Simulation summary

At the transition-state theory on ωB97M-V//r2SCAN+rVV10 level, the reaction Mo(CO)3(cht·H)* + H2 → Mo(CO)2(cht·H)(H2)* + CO on amorphous SiO2 with 4.1 OH per nm², carrying the product of O-H* + Mo(cht)(CO)3 → O-Mo(CO)3(cht·H)* (1.45 nm² cell, gas at 10 Pa) (remark: not checked against measurements; from a constrained structure, not a true saddle; one patch of a glass that a learned potential made; the slab has a lower form; with estimated vibrations) shows a log10 of the rate constant of the reaction from the adsorbed state in s⁻¹ (250 °C) of 1.3.